Relaxed structures from a DFT study of the Si adatom on Pd-terminated Fe2P-type Pd2Si(11-20)

They can include metastable forms and reference structures, such as a clean host or a free molecule. Learned potentials proposed many of the starting structures, and made any amorphous part.

A slab (Pd136Si73), relaxed in r2SCAN with the first 88 atoms held:
209
Lattice="14.0048 -11.2088 0 14.0048 11.2088 0 0 0 24" pbc="T T F"
Pd 14.005 -9.725 6.5
Pd 3.501 -1.483 6.5
Pd 7.002 -1.483 6.5
Pd 10.504 -1.483 6.5
Pd 14.005 -1.483 6.5
Pd 17.506 -1.483 6.5
Pd 21.007 -1.483 6.5
Pd 24.508 -1.483 6.5
Pd 3.501 1.483 6.5
Pd 7.002 1.483 6.5
Pd 10.504 1.483 6.5
Pd 14.005 1.483 6.5
Pd 17.506 1.483 6.5
Pd 21.007 1.483 6.5
Pd 24.508 1.483 6.5
Pd 14.005 9.725 6.5
Si 10.504 -7.473 7.356
Si 14.005 -7.473 7.356
Si 17.506 -7.472 7.356
Si 7.002 -3.736 7.356
Si 10.504 -3.736 7.356
Si 14.005 -3.736 7.356
Si 17.506 -3.736 7.356
Si 21.007 -3.736 7.356
Si 1.751 0 7.356
Si 5.252 0 7.356
Si 8.753 0 7.356
Si 12.254 0 7.356
Si 15.755 0 7.356
Si 19.257 0 7.356
Si 22.758 0 7.356
Si 26.259 0 7.356
Si 7.002 3.736 7.356
Si 10.504 3.736 7.356
Si 14.005 3.736 7.356
Si 17.506 3.736 7.356
Si 21.007 3.736 7.356
Si 10.504 7.472 7.356
Si 14.005 7.473 7.356
Si 17.506 7.472 7.356
Pd 8.753 -5.604 8.045
Pd 12.254 -5.604 8.045
Pd 15.755 -5.604 8.045
Pd 19.257 -5.604 8.045
Pd 8.753 5.604 8.045
Pd 12.254 5.604 8.045
Pd 15.755 5.604 8.045
Pd 19.257 5.604 8.045
Pd 12.254 -9.003 8.63
Pd 15.755 -9.003 8.63
Pd 5.252 -2.206 8.63
Pd 8.753 -2.206 8.63
Pd 12.254 -2.206 8.63
Pd 15.755 -2.206 8.63
Pd 19.257 -2.206 8.63
Pd 22.758 -2.206 8.63
Pd 5.252 2.206 8.63
Pd 8.753 2.206 8.63
Pd 12.254 2.206 8.63
Pd 15.755 2.206 8.63
Pd 19.257 2.206 8.63
Pd 22.758 2.206 8.63
Pd 12.254 9.003 8.63
Pd 15.755 9.003 8.63
Pd 0 0 9.069
Pd 3.501 0 9.069
Pd 7.002 0 9.069
Pd 10.504 0 9.069
Pd 14.005 0 9.069
Pd 17.506 0 9.069
Pd 21.007 0 9.069
Pd 24.508 0 9.069
Pd 10.504 -7.088 9.736
Pd 14.005 -7.088 9.736
Pd 17.506 -7.088 9.736
Pd 7.002 -4.121 9.736
Pd 10.504 -4.121 9.736
Pd 14.005 -4.121 9.736
Pd 17.506 -4.121 9.736
Pd 21.007 -4.121 9.736
Pd 7.002 4.121 9.736
Pd 10.504 4.121 9.736
Pd 14.005 4.121 9.736
Pd 17.506 4.121 9.736
Pd 21.007 4.121 9.736
Pd 10.504 7.088 9.736
Pd 14.005 7.088 9.736
Pd 17.506 7.088 9.736
Si 14.047 -9.327 10.547
Si 8.764 -5.606 10.604
Si 12.255 -5.623 10.598
Si 15.755 -5.564 10.595
Si 19.257 -5.611 10.565
Si 3.6 -1.87 10.632
Si 7.004 -1.868 10.607
Si 10.522 -1.868 10.592
Si 13.966 -1.855 10.593
Si 17.536 -1.853 10.597
Si 21.013 -1.86 10.582
Si 24.498 -1.865 10.587
Si 7.061 1.857 10.608
Si 10.475 1.875 10.612
Si 14.021 1.875 10.615
Si 17.486 1.875 10.616
Si 21.022 1.881 10.626
Si 24.516 1.873 10.64
Si 8.745 5.605 10.602
Si 12.25 5.589 10.596
Si 15.756 5.621 10.596
Si 19.259 5.592 10.597
Si 13.948 9.329 10.589
Si 3.348 1.833 10.667
Pd 1.799 -0.233 11.273
Pd 8.743 -0.028 11.262
Pd 15.757 0.03 11.269
Pd 12.242 0.131 11.25
Pd 19.272 0.148 11.257
Pd 22.781 0.117 11.265
Pd 26.275 0.12 11.268
Pd 5.19 0.182 11.298
Pd 5.168 3.231 11.729
Pd 12.254 -7.921 11.791
Pd 5.257 -3.39 11.837
Pd 8.742 -3.355 11.83
Pd 12.264 -3.39 11.84
Pd 22.743 -3.377 11.84
Pd 15.751 -3.269 11.779
Pd 19.284 -3.349 11.822
Pd 12.243 3.346 11.818
Pd 22.765 3.338 11.803
Pd 8.761 3.382 11.832
Pd 15.754 3.383 11.835
Pd 19.272 3.352 11.827
Pd 12.224 7.803 11.832
Pd 15.781 7.919 11.762
Pd 15.783 -7.733 11.884
Pd 7.02 -5.618 12.285
Pd 10.531 -5.631 12.307
Pd 14.003 -5.591 12.288
Pd 17.535 -5.523 12.282
Pd 6.955 5.56 12.285
Pd 10.491 5.595 12.289
Pd 14.005 5.609 12.29
Pd 17.502 5.606 12.293
Pd 14.212 -9.777 12.887
Pd 10.55 -1.425 12.934
Pd 13.939 -1.377 12.937
Pd 17.572 -1.383 12.942
Pd 21.006 -1.388 12.91
Pd 24.532 -1.412 12.923
Pd 6.934 -1.401 12.962
Pd 10.44 1.431 12.992
Pd 7.054 1.464 12.994
Pd 14.014 1.462 12.997
Pd 17.493 1.463 12.998
Pd 21.056 1.452 13.038
Pd 13.9 9.717 12.965
Pd 3.627 -1.442 13.056
Pd 3.246 1.449 13.149
Pd 24.529 1.454 13.073
Si 17.755 -7.383 13.713
Si 7.056 -3.822 13.917
Si 10.57 -3.819 13.946
Si 20.99 -3.775 13.891
Si 13.937 -3.694 13.886
Si 8.748 -0.057 13.9
Si 15.756 0.025 13.892
Si 22.777 -0.014 13.901
Si 5.243 0.124 13.887
Si 12.229 0.071 13.908
Si 19.279 0.067 13.914
Si 26.303 0.058 13.856
Si 10.437 3.811 13.938
Si 21.028 3.827 13.949
Si 10.478 7.414 13.912
Si 10.644 -7.413 13.986
Si 14.345 -7.352 13.984
Si 17.584 -3.691 13.952
Si 1.715 -0.359 13.953
Si 7.039 3.829 13.995
Si 13.987 3.822 13.959
Si 17.503 3.828 13.965
Si 13.867 7.35 13.95
Si 17.613 7.357 13.953
Pd 15.723 -5.192 14.443
Pd 8.794 -5.56 14.485
Pd 12.315 -5.642 14.497
Pd 19.268 -5.532 14.509
Pd 12.211 5.572 14.499
Pd 15.744 5.559 14.488
Pd 19.285 5.557 14.5
Pd 8.718 5.656 14.48
Pd 12.549 -8.752 14.722
Pd 8.788 -2.466 14.736
Pd 22.745 -2.435 14.748
Pd 15.753 -2.342 14.728
Pd 15.736 8.53 14.696
Pd 5.34 -2.564 14.848
Pd 12.232 -2.399 14.834
Pd 19.323 -2.372 14.812
Pd 5.28 2.458 14.815
Pd 12.214 2.506 14.774
Pd 15.749 2.514 14.808
Pd 19.262 2.51 14.798
Pd 22.801 2.597 14.811
Pd 12.185 8.737 14.822
Pd 8.748 2.471 14.86
Si 15.048 -9.636 15.21
Pd 16.295 -7.72 15.448

A slab (Pd136Si73), relaxed in r2SCAN with the first 88 atoms held:
209
Lattice="14.0048 -11.2088 0 14.0048 11.2088 0 0 0 24" pbc="T T F"
Pd 14.005 -9.725 6.5
Pd 3.501 -1.483 6.5
Pd 7.002 -1.483 6.5
Pd 10.504 -1.483 6.5
Pd 14.005 -1.483 6.5
Pd 17.506 -1.483 6.5
Pd 21.007 -1.483 6.5
Pd 24.508 -1.483 6.5
Pd 3.501 1.483 6.5
Pd 7.002 1.483 6.5
Pd 10.504 1.483 6.5
Pd 14.005 1.483 6.5
Pd 17.506 1.483 6.5
Pd 21.007 1.483 6.5
Pd 24.508 1.483 6.5
Pd 14.005 9.725 6.5
Si 10.504 -7.473 7.356
Si 14.005 -7.473 7.356
Si 17.506 -7.472 7.356
Si 7.002 -3.736 7.356
Si 10.504 -3.736 7.356
Si 14.005 -3.736 7.356
Si 17.506 -3.736 7.356
Si 21.007 -3.736 7.356
Si 1.751 0 7.356
Si 5.252 0 7.356
Si 8.753 0 7.356
Si 12.254 0 7.356
Si 15.755 0 7.356
Si 19.257 0 7.356
Si 22.758 0 7.356
Si 26.259 0 7.356
Si 7.002 3.736 7.356
Si 10.504 3.736 7.356
Si 14.005 3.736 7.356
Si 17.506 3.736 7.356
Si 21.007 3.736 7.356
Si 10.504 7.472 7.356
Si 14.005 7.473 7.356
Si 17.506 7.472 7.356
Pd 8.753 -5.604 8.045
Pd 12.254 -5.604 8.045
Pd 15.755 -5.604 8.045
Pd 19.257 -5.604 8.045
Pd 8.753 5.604 8.045
Pd 12.254 5.604 8.045
Pd 15.755 5.604 8.045
Pd 19.257 5.604 8.045
Pd 12.254 -9.003 8.63
Pd 15.755 -9.003 8.63
Pd 5.252 -2.206 8.63
Pd 8.753 -2.206 8.63
Pd 12.254 -2.206 8.63
Pd 15.755 -2.206 8.63
Pd 19.257 -2.206 8.63
Pd 22.758 -2.206 8.63
Pd 5.252 2.206 8.63
Pd 8.753 2.206 8.63
Pd 12.254 2.206 8.63
Pd 15.755 2.206 8.63
Pd 19.257 2.206 8.63
Pd 22.758 2.206 8.63
Pd 12.254 9.003 8.63
Pd 15.755 9.003 8.63
Pd 0 0 9.069
Pd 3.501 0 9.069
Pd 7.002 0 9.069
Pd 10.504 0 9.069
Pd 14.005 0 9.069
Pd 17.506 0 9.069
Pd 21.007 0 9.069
Pd 24.508 0 9.069
Pd 10.504 -7.088 9.736
Pd 14.005 -7.088 9.736
Pd 17.506 -7.088 9.736
Pd 7.002 -4.121 9.736
Pd 10.504 -4.121 9.736
Pd 14.005 -4.121 9.736
Pd 17.506 -4.121 9.736
Pd 21.007 -4.121 9.736
Pd 7.002 4.121 9.736
Pd 10.504 4.121 9.736
Pd 14.005 4.121 9.736
Pd 17.506 4.121 9.736
Pd 21.007 4.121 9.736
Pd 10.504 7.088 9.736
Pd 14.005 7.088 9.736
Pd 17.506 7.088 9.736
Si 14.005 -9.344 10.603
Si 8.772 -5.596 10.599
Si 12.273 -5.578 10.604
Si 19.255 -5.588 10.562
Si 3.481 -1.872 10.618
Si 6.99 -1.873 10.594
Si 21.006 -1.891 10.616
Si 24.515 -1.886 10.62
Si 14.181 -1.833 10.618
Si 3.479 1.865 10.595
Si 7.013 1.86 10.579
Si 10.465 1.866 10.611
Si 13.962 1.888 10.593
Si 17.584 1.88 10.574
Si 21.003 1.859 10.556
Si 24.515 1.856 10.577
Si 8.75 5.613 10.599
Si 12.249 5.603 10.604
Si 15.765 5.591 10.607
Si 19.258 5.626 10.589
Si 14.022 9.328 10.611
Si 15.724 -5.609 10.656
Si 17.377 -1.872 10.674
Si 10.444 -1.819 10.671
Pd 22.735 -0.175 11.245
Pd 19.183 -0.286 11.273
Pd 5.256 -0.099 11.253
Pd 8.803 -0.104 11.29
Pd 26.251 -0.124 11.265
Pd 1.751 -0.026 11.26
Pd 12.223 0.101 11.323
Pd 15.785 0.163 11.256
Pd 12.303 -3.016 11.506
Pd 12.234 -7.888 11.813
Pd 15.757 -3.387 11.842
Pd 22.738 -3.374 11.823
Pd 5.233 -3.338 11.803
Pd 19.191 -3.275 11.787
Pd 5.259 3.322 11.786
Pd 15.799 3.323 11.768
Pd 22.76 3.337 11.806
Pd 8.738 3.395 11.835
Pd 12.189 3.354 11.792
Pd 19.292 3.417 11.838
Pd 12.267 7.832 11.834
Pd 15.764 7.81 11.843
Pd 15.736 -7.832 11.857
Pd 8.812 -3.354 11.85
Pd 7.023 -5.578 12.272
Pd 10.55 -5.585 12.298
Pd 17.557 -5.618 12.257
Pd 20.96 -5.589 12.273
Pd 10.488 5.62 12.308
Pd 14.01 5.575 12.29
Pd 17.533 5.599 12.308
Pd 13.917 -5.606 12.421
Pd 13.972 -9.818 12.949
Pd 24.44 1.329 12.902
Pd 3.54 1.383 12.943
Pd 7.024 1.392 12.911
Pd 17.659 1.447 12.93
Pd 20.929 1.351 12.851
Pd 7.037 -1.472 12.965
Pd 20.996 -1.49 13.036
Pd 24.484 -1.497 13.016
Pd 3.49 -1.447 13.002
Pd 14.136 -1.285 13.017
Pd 10.389 1.459 13.009
Pd 13.984 1.594 12.996
Pd 14.037 9.748 12.989
Pd 10.62 -1.467 13.21
Pd 17.26 -1.429 13.165
Si 15.771 0.304 13.819
Si 10.309 -7.655 13.852
Si 17.652 -7.545 13.859
Si 17.357 -3.819 13.94
Si 5.288 -0.07 13.894
Si 19.222 -0.131 13.918
Si 22.712 -0.086 13.912
Si 26.246 -0.087 13.894
Si 1.748 0.001 13.898
Si 12.222 0.323 13.947
Si 20.935 3.721 13.859
Si 6.934 3.787 13.895
Si 10.344 3.848 13.944
Si 17.542 7.394 13.949
Si 13.886 -7.499 14.008
Si 10.141 -3.888 14.015
Si 20.976 -3.852 13.962
Si 7.085 -3.838 13.969
Si 8.735 -0.024 13.957
Si 17.721 3.823 13.958
Si 14.04 3.896 14.021
Si 10.481 7.367 13.995
Si 14.037 7.373 13.95
Pd 12.441 -3.492 14.141
Pd 8.719 -5.829 14.491
Pd 19.226 -5.663 14.491
Pd 8.667 5.598 14.508
Pd 15.786 5.624 14.5
Pd 19.342 5.628 14.503
Pd 12.268 5.663 14.498
Pd 16.138 -5.829 14.6
Pd 15.762 -8.757 14.718
Pd 11.804 -6.064 14.734
Pd 15.188 -3.135 14.712
Pd 15.879 2.603 14.715
Pd 12.15 -8.925 14.78
Pd 19.183 -2.58 14.753
Pd 5.304 -2.509 14.779
Pd 22.729 -2.546 14.833
Pd 5.321 2.322 14.823
Pd 22.6 2.263 14.792
Pd 8.639 2.476 14.832
Pd 12.175 2.68 14.757
Pd 12.273 8.684 14.786
Pd 15.772 8.693 14.81
Pd 19.333 2.321 14.868
Si 13.961 -5.117 14.97
Pd 8.635 -2.361 14.955
Si 13.015 -1.531 15.144

A slab (Pd136Si73), relaxed in r2SCAN with the first 88 atoms held:
209
Lattice="14.0048 -11.2088 0 14.0048 11.2088 0 0 0 24" pbc="T T F"
Pd 14.005 -9.725 6.5
Pd 3.501 -1.483 6.5
Pd 7.002 -1.483 6.5
Pd 10.504 -1.483 6.5
Pd 14.005 -1.483 6.5
Pd 17.506 -1.483 6.5
Pd 21.007 -1.483 6.5
Pd 24.508 -1.483 6.5
Pd 3.501 1.483 6.5
Pd 7.002 1.483 6.5
Pd 10.504 1.483 6.5
Pd 14.005 1.483 6.5
Pd 17.506 1.483 6.5
Pd 21.007 1.483 6.5
Pd 24.508 1.483 6.5
Pd 14.005 9.725 6.5
Si 10.504 -7.473 7.356
Si 14.005 -7.473 7.356
Si 17.506 -7.472 7.356
Si 7.002 -3.736 7.356
Si 10.504 -3.736 7.356
Si 14.005 -3.736 7.356
Si 17.506 -3.736 7.356
Si 21.007 -3.736 7.356
Si 1.751 0 7.356
Si 5.252 0 7.356
Si 8.753 0 7.356
Si 12.254 0 7.356
Si 15.755 0 7.356
Si 19.257 0 7.356
Si 22.758 0 7.356
Si 26.259 0 7.356
Si 7.002 3.736 7.356
Si 10.504 3.736 7.356
Si 14.005 3.736 7.356
Si 17.506 3.736 7.356
Si 21.007 3.736 7.356
Si 10.504 7.472 7.356
Si 14.005 7.473 7.356
Si 17.506 7.472 7.356
Pd 8.753 -5.604 8.045
Pd 12.254 -5.604 8.045
Pd 15.755 -5.604 8.045
Pd 19.257 -5.604 8.045
Pd 8.753 5.604 8.045
Pd 12.254 5.604 8.045
Pd 15.755 5.604 8.045
Pd 19.257 5.604 8.045
Pd 12.254 -9.003 8.63
Pd 15.755 -9.003 8.63
Pd 5.252 -2.206 8.63
Pd 8.753 -2.206 8.63
Pd 12.254 -2.206 8.63
Pd 15.755 -2.206 8.63
Pd 19.257 -2.206 8.63
Pd 22.758 -2.206 8.63
Pd 5.252 2.206 8.63
Pd 8.753 2.206 8.63
Pd 12.254 2.206 8.63
Pd 15.755 2.206 8.63
Pd 19.257 2.206 8.63
Pd 22.758 2.206 8.63
Pd 12.254 9.003 8.63
Pd 15.755 9.003 8.63
Pd 0 0 9.069
Pd 3.501 0 9.069
Pd 7.002 0 9.069
Pd 10.504 0 9.069
Pd 14.005 0 9.069
Pd 17.506 0 9.069
Pd 21.007 0 9.069
Pd 24.508 0 9.069
Pd 10.504 -7.088 9.736
Pd 14.005 -7.088 9.736
Pd 17.506 -7.088 9.736
Pd 7.002 -4.121 9.736
Pd 10.504 -4.121 9.736
Pd 14.005 -4.121 9.736
Pd 17.506 -4.121 9.736
Pd 21.007 -4.121 9.736
Pd 7.002 4.121 9.736
Pd 10.504 4.121 9.736
Pd 14.005 4.121 9.736
Pd 17.506 4.121 9.736
Pd 21.007 4.121 9.736
Pd 10.504 7.088 9.736
Pd 14.005 7.088 9.736
Pd 17.506 7.088 9.736
Si 8.751 -5.642 10.581
Si 12.254 -5.595 10.596
Si 15.755 -5.614 10.597
Si 19.259 -5.567 10.58
Si 3.441 -1.875 10.61
Si 7.019 -1.876 10.575
Si 21.061 -1.867 10.604
Si 24.46 -1.867 10.597
Si 10.401 -1.846 10.574
Si 3.604 1.846 10.574
Si 6.986 1.876 10.575
Si 10.564 1.875 10.61
Si 13.937 1.873 10.601
Si 17.555 1.867 10.597
Si 20.953 1.867 10.604
Si 8.752 5.581 10.598
Si 12.251 5.632 10.598
Si 15.759 5.577 10.598
Si 19.258 5.628 10.598
Si 14.072 9.336 10.601
Si 13.914 -9.373 10.666
Si 17.396 -1.863 10.685
Si 14.096 -1.836 10.666
Si 24.617 1.863 10.685
Pd 5.25 -0.199 11.234
Pd 8.754 0.198 11.234
Pd 19.203 -0.245 11.29
Pd 12.264 -0.125 11.29
Pd 15.739 0.043 11.296
Pd 26.276 -0.042 11.296
Pd 1.741 0.125 11.29
Pd 22.812 0.244 11.29
Pd 15.728 -7.988 11.673
Pd 12.282 -3.22 11.672
Pd 12.228 -7.82 11.836
Pd 8.735 -3.403 11.806
Pd 15.783 -3.391 11.839
Pd 22.75 -3.412 11.839
Pd 5.233 -3.311 11.785
Pd 19.203 -3.243 11.773
Pd 22.812 3.244 11.774
Pd 8.771 3.312 11.786
Pd 15.755 3.273 11.757
Pd 5.271 3.402 11.806
Pd 12.235 3.42 11.84
Pd 19.264 3.412 11.839
Pd 15.775 7.789 11.84
Pd 12.254 7.935 11.757
Pd 17.532 -5.651 12.272
Pd 7.017 -5.602 12.28
Pd 10.479 -5.559 12.273
Pd 20.993 -5.607 12.279
Pd 10.493 5.619 12.294
Pd 14.005 5.604 12.285
Pd 17.517 5.59 12.294
Pd 14.004 -5.605 12.373
Pd 7.122 -1.43 12.921
Pd 10.328 -1.41 12.915
Pd 3.677 1.41 12.915
Pd 6.884 1.43 12.92
Pd 3.437 -1.452 12.994
Pd 21.143 -1.409 12.962
Pd 24.388 -1.418 12.954
Pd 17.627 1.417 12.954
Pd 20.872 1.409 12.962
Pd 10.568 1.451 12.994
Pd 13.882 1.464 12.975
Pd 14.128 9.743 12.975
Pd 13.915 -9.795 13.156
Pd 17.248 -1.454 13.205
Pd 14.095 -1.415 13.155
Pd 24.767 1.454 13.206
Si 14.645 -7.522 13.751
Si 13.364 -3.688 13.751
Si 26.289 -0.274 13.846
Si 15.726 0.274 13.845
Si 10.52 -7.367 13.917
Si 17.488 -3.843 13.917
Si 21.128 -3.806 13.918
Si 5.286 -0.176 13.898
Si 19.24 -0.163 13.883
Si 1.807 0.037 13.921
Si 12.197 -0.038 13.92
Si 8.72 0.176 13.898
Si 22.774 0.162 13.883
Si 10.495 3.822 13.94
Si 20.887 3.805 13.918
Si 17.514 7.386 13.94
Si 17.966 -7.577 13.988
Si 7.225 -3.756 13.962
Si 10.043 -3.633 13.987
Si 6.781 3.756 13.961
Si 13.947 3.848 13.959
Si 17.629 3.843 13.966
Si 10.381 7.365 13.966
Si 14.063 7.36 13.96
Pd 8.718 -5.697 14.484
Pd 19.291 -5.513 14.483
Pd 8.696 5.531 14.483
Pd 12.241 5.631 14.488
Pd 15.769 5.578 14.488
Pd 19.313 5.676 14.484
Pd 16.324 -5.985 14.729
Pd 11.685 -5.224 14.73
Pd 5.342 -2.533 14.7
Pd 19.309 -2.529 14.686
Pd 8.663 2.532 14.7
Pd 22.704 2.527 14.687
Pd 15.782 2.571 14.676
Pd 12.228 8.637 14.676
Pd 12.639 -7.815 14.841
Pd 15.369 -3.396 14.841
Pd 16.084 -8.934 14.88
Pd 22.762 -2.435 14.888
Pd 11.925 -2.276 14.88
Pd 19.253 2.435 14.888
Pd 12.226 2.536 14.852
Pd 15.784 8.673 14.852
Pd 8.654 -2.059 15.041
Pd 5.352 2.059 15.04
Si 14.005 -5.606 15.262

A slab (Pd136Si73), relaxed in r2SCAN with the first 88 atoms held:
209
Lattice="14.0048 -11.2088 0 14.0048 11.2088 0 0 0 24" pbc="T T F"
Pd 14.005 -9.725 6.5
Pd 3.501 -1.483 6.5
Pd 7.002 -1.483 6.5
Pd 10.504 -1.483 6.5
Pd 14.005 -1.483 6.5
Pd 17.506 -1.483 6.5
Pd 21.007 -1.483 6.5
Pd 24.508 -1.483 6.5
Pd 3.501 1.483 6.5
Pd 7.002 1.483 6.5
Pd 10.504 1.483 6.5
Pd 14.005 1.483 6.5
Pd 17.506 1.483 6.5
Pd 21.007 1.483 6.5
Pd 24.508 1.483 6.5
Pd 14.005 9.725 6.5
Si 10.504 -7.473 7.356
Si 14.005 -7.473 7.356
Si 17.506 -7.472 7.356
Si 7.002 -3.736 7.356
Si 10.504 -3.736 7.356
Si 14.005 -3.736 7.356
Si 17.506 -3.736 7.356
Si 21.007 -3.736 7.356
Si 1.751 0 7.356
Si 5.252 0 7.356
Si 8.753 0 7.356
Si 12.254 0 7.356
Si 15.755 0 7.356
Si 19.257 0 7.356
Si 22.758 0 7.356
Si 26.259 0 7.356
Si 7.002 3.736 7.356
Si 10.504 3.736 7.356
Si 14.005 3.736 7.356
Si 17.506 3.736 7.356
Si 21.007 3.736 7.356
Si 10.504 7.472 7.356
Si 14.005 7.473 7.356
Si 17.506 7.472 7.356
Pd 8.753 -5.604 8.045
Pd 12.254 -5.604 8.045
Pd 15.755 -5.604 8.045
Pd 19.257 -5.604 8.045
Pd 8.753 5.604 8.045
Pd 12.254 5.604 8.045
Pd 15.755 5.604 8.045
Pd 19.257 5.604 8.045
Pd 12.254 -9.003 8.63
Pd 15.755 -9.003 8.63
Pd 5.252 -2.206 8.63
Pd 8.753 -2.206 8.63
Pd 12.254 -2.206 8.63
Pd 15.755 -2.206 8.63
Pd 19.257 -2.206 8.63
Pd 22.758 -2.206 8.63
Pd 5.252 2.206 8.63
Pd 8.753 2.206 8.63
Pd 12.254 2.206 8.63
Pd 15.755 2.206 8.63
Pd 19.257 2.206 8.63
Pd 22.758 2.206 8.63
Pd 12.254 9.003 8.63
Pd 15.755 9.003 8.63
Pd 0 0 9.069
Pd 3.501 0 9.069
Pd 7.002 0 9.069
Pd 10.504 0 9.069
Pd 14.005 0 9.069
Pd 17.506 0 9.069
Pd 21.007 0 9.069
Pd 24.508 0 9.069
Pd 10.504 -7.088 9.736
Pd 14.005 -7.088 9.736
Pd 17.506 -7.088 9.736
Pd 7.002 -4.121 9.736
Pd 10.504 -4.121 9.736
Pd 14.005 -4.121 9.736
Pd 17.506 -4.121 9.736
Pd 21.007 -4.121 9.736
Pd 7.002 4.121 9.736
Pd 10.504 4.121 9.736
Pd 14.005 4.121 9.736
Pd 17.506 4.121 9.736
Pd 21.007 4.121 9.736
Pd 10.504 7.088 9.736
Pd 14.005 7.088 9.736
Pd 17.506 7.088 9.736
Si 8.751 -5.642 10.58
Si 12.254 -5.595 10.596
Si 15.756 -5.614 10.596
Si 19.259 -5.567 10.581
Si 3.441 -1.875 10.61
Si 7.019 -1.876 10.575
Si 21.061 -1.867 10.604
Si 24.459 -1.866 10.598
Si 10.401 -1.846 10.574
Si 3.604 1.846 10.574
Si 6.986 1.876 10.575
Si 10.563 1.875 10.61
Si 13.937 1.872 10.601
Si 17.555 1.866 10.597
Si 20.954 1.867 10.604
Si 8.752 5.581 10.598
Si 12.251 5.632 10.598
Si 15.759 5.577 10.598
Si 19.258 5.628 10.598
Si 14.073 9.336 10.601
Si 13.913 -9.373 10.666
Si 17.396 -1.863 10.685
Si 14.097 -1.836 10.666
Si 24.619 1.863 10.686
Pd 5.25 -0.198 11.234
Pd 8.755 0.198 11.234
Pd 19.203 -0.245 11.29
Pd 12.264 -0.125 11.29
Pd 15.739 0.044 11.296
Pd 26.276 -0.045 11.296
Pd 1.741 0.125 11.29
Pd 22.812 0.244 11.29
Pd 15.728 -7.99 11.672
Pd 12.282 -3.219 11.672
Pd 12.227 -7.817 11.839
Pd 8.734 -3.402 11.806
Pd 15.782 -3.391 11.838
Pd 22.751 -3.412 11.84
Pd 5.234 -3.311 11.785
Pd 19.203 -3.243 11.774
Pd 22.812 3.242 11.773
Pd 8.771 3.312 11.786
Pd 15.755 3.272 11.756
Pd 5.27 3.402 11.806
Pd 12.235 3.42 11.84
Pd 19.264 3.412 11.839
Pd 15.775 7.788 11.84
Pd 12.254 7.936 11.756
Pd 17.532 -5.651 12.272
Pd 7.017 -5.602 12.279
Pd 10.478 -5.558 12.272
Pd 20.993 -5.607 12.279
Pd 10.494 5.619 12.293
Pd 14.005 5.605 12.285
Pd 17.516 5.59 12.294
Pd 14.005 -5.605 12.372
Pd 7.121 -1.43 12.921
Pd 10.328 -1.41 12.915
Pd 3.677 1.41 12.915
Pd 6.884 1.43 12.921
Pd 3.437 -1.452 12.994
Pd 21.143 -1.409 12.963
Pd 24.387 -1.418 12.956
Pd 17.628 1.418 12.955
Pd 20.872 1.409 12.962
Pd 10.568 1.452 12.994
Pd 13.882 1.465 12.975
Pd 14.129 9.744 12.975
Pd 13.914 -9.795 13.155
Pd 17.247 -1.454 13.206
Pd 14.095 -1.414 13.155
Pd 24.768 1.454 13.205
Si 14.646 -7.522 13.751
Si 13.364 -3.687 13.751
Si 26.289 -0.274 13.846
Si 15.726 0.274 13.846
Si 10.523 -7.366 13.917
Si 17.487 -3.843 13.917
Si 21.126 -3.806 13.917
Si 5.286 -0.176 13.898
Si 19.24 -0.163 13.883
Si 1.807 0.037 13.92
Si 12.198 -0.037 13.92
Si 8.719 0.176 13.898
Si 22.775 0.163 13.883
Si 10.495 3.822 13.94
Si 20.887 3.805 13.918
Si 17.515 7.386 13.94
Si 17.967 -7.577 13.987
Si 7.224 -3.756 13.961
Si 10.043 -3.632 13.988
Si 6.781 3.756 13.961
Si 13.946 3.848 13.959
Si 17.63 3.843 13.966
Si 10.382 7.365 13.966
Si 14.064 7.36 13.959
Pd 8.719 -5.697 14.483
Pd 19.291 -5.513 14.483
Pd 8.696 5.532 14.483
Pd 12.242 5.631 14.488
Pd 15.769 5.578 14.488
Pd 19.314 5.677 14.483
Pd 16.325 -5.985 14.73
Pd 11.685 -5.223 14.729
Pd 5.342 -2.533 14.7
Pd 19.309 -2.529 14.687
Pd 8.663 2.533 14.7
Pd 22.706 2.529 14.686
Pd 15.782 2.572 14.675
Pd 12.229 8.637 14.676
Pd 12.642 -7.812 14.841
Pd 15.369 -3.396 14.841
Pd 16.084 -8.934 14.88
Pd 22.761 -2.439 14.888
Pd 11.926 -2.276 14.88
Pd 19.253 2.435 14.889
Pd 12.226 2.535 14.852
Pd 15.785 8.674 14.853
Pd 8.653 -2.058 15.041
Pd 5.352 2.058 15.041
Si 14.005 -5.604 15.26
